| Compound | Symmetry | System | Method | Result |
|---|---|---|---|---|
| AlPS4 | C2/m | neutral S vacancy (1-fold site), 48-atom cell, from the pure elements | r2SCAN+D3(BJ) | formation energy E$_f$ 2.22 eV |
| CsCl-type CoAl | - | Ni substitutional on Co, 1 out of 16 | MACE-MPA-0 (machine-learned potential) | ΔE$_{sub}$ -0.02 eV |
| tetragonal La$_2$Pd$_3$ZnGe$_4$ | P$\bar{4}$m2, no. 115 | neutral Zn self-interstitial, relative to the pure elements, supercell of 30 atoms | DFT-PBEsol | formation energy E$_f$ 2.03 eV |
| orthorhombic Ta$_4$NbAu | Amm2, no. 38 | - | hybrid DFT (HSE06) | calculated E$_g$ 0.00 eV |